Formula, Symmetry, System, Functional, Computed band gap [eV]
cubic IrFr₃F₆(110) slab, "Fm3̄m, #225", 10.2 Å thick layer, DFT-r2SCAN, 2.10
In2B2PAs3, Cm, "(010) surface, 5.6 Å film", HSE12s, 0.44
CoNi2B, Cmcm, "(110) surface, 5.2 Å film", r2SCAN+SOC, 0.00
Cs5CuBi2, R-3m, "(11-20) surface, 9.7 Å film", DFT-HSE06, 0.32
Cu2InSeS2, Cc, "(010) surface, 5.8 Å film", DFT (LDA), 0.00
tetragonal Ru₅Nb₂Ti₃(101) slab, "P4/mmm, #123", 9.0 Å thick layer, DFT-PBEsol, 0.00
tetragonal RuCs₂O₂Cl₄(100) slab, "I4/mmm, #139", 7.2 Å thick layer, DFT-HSE06, 3.21
tetragonal In₃ZnSr₄(110) slab, "P4/mmm, #123", 11.1 Å thick layer, DFT (LDA), 0.00
Sc2Al4As5Se, C2, -, DFT-HSE06, 0.00
YPd3Au4, I4/mmm, -, DFT-HSE06, 0.00
tetragonal SnCd₃Se₄, "I4̄2m, #121", -, DFT-HSE06, 1.59
monoclinic LaCO(010) slab, "C2/m, #12", 4.0 Å thick layer, DFT-PBEsol, 3.49
tetragonal Pd₆FeMg, "P4/mmm, #123", -, PBEsol+DMFT, 0.00
orthorhombic ZnMgS₂, "Pmc2₁, #26", -, PBEsol+D3, 2.52
tetragonal Pt₈Te, "I4/mmm, #139", -, DFT-HSE06, 0.00
WTiC2, P31m, "(10-10) surface, 5.9 Å film", HISS, 0.00